First-principles data

Task: estimate the r2SCAN result for neutral antisite zirconium on the platinum sublattice (Zr_Pt) (site 2 of 4) in ZrTi3Pt4Si4 (space group Pm) (relative to the pure elements, supercell of 24 atoms).
Answer: formation energy 2.74 eV

Task: estimate the rVV10 result for AcFBrI (space group R3m).
Answer: formation energy -2.95 eV/atom